| crystal | space group | functional | formation energy [eV atom⁻¹] |
|---|---|---|---|
| Sc8RuIr2 | C2/m | r2SCAN meta-GGA | -0.61 |
| Na2CaThSe4 | P2/m | r2SCAN+rVV10 | -1.89 |
| KCoScF6 | P312 | r2SCAN+U | -3.36 |
| Tl4AcNp3O12 | Im-3m | r2SCAN meta-GGA | -2.52 |